Computed values

When intergranular O in bcc W (Σ19 (116)[1-10] symmetric tilt boundary) (interstitial solute, areal density 1.62 nm⁻²) is calculated with r²SCAN, the shortest oxygen-tungsten distance is 2.02 Å, the O solute Bader net charge is -1.27 e and the change in grain boundary normal expansion with respect to the clean boundary is 0.12 Å.